Calculated properties

double perovskite Cs2NaScCl6 (Fm-3m), ion: Bi3+ by r2SCAN with spin-orbit coupling, ΔSCF -> Stokes shift of Bi(III) luminescence 0.15 eV